Computed values

Task: estimate the hybrid DFT (HSE06) result for the (11-20) facet of PdNi in P3m1, trigonal (t_film = 5.3 Å).
Answer: electron work function 4.62 eV

Task: estimate the HISS result for the (010) surface of Ni4GeSi3 in Pmn21 (10.4 Å film).
Answer: electron work function 4.90 eV

Task: estimate the r²SCAN+SOC result for the (101) surface of Ta2Al in I4/mcm (9.9 Å film).
Answer: electron work function 4.19 eV

Task: estimate the v2-sregTM result for the (100) surface of CaAu4Cd2 in I4/mmm (7.1 Å film).
Answer: electron work function 4.32 eV

Task: estimate the DFT (r2SCAN) result for the (110) facet of PbNbF6 in Fm-3m, cubic (t_film = 9.4 Å).
Answer: electron work function 3.23 eV

Task: estimate the DFT (r2SCAN) result for the (101) facet of Ti2TaCo3 in P4/mmm, tetragonal (t_film = 11.0 Å).
Answer: electron work function 3.99 eV

Task: estimate the optB86b-vdW result for the (001) facet of Sc3SeS2 in Immm, orthorhombic (t_film = 16.7 Å).
Answer: electron work function 3.23 eV

Q: What does rVV10 give for a sheet of ZnIn2Se4 in P3m1 (1 layer) (remark: doubtful)?
A: The electron work function is 6.35 eV.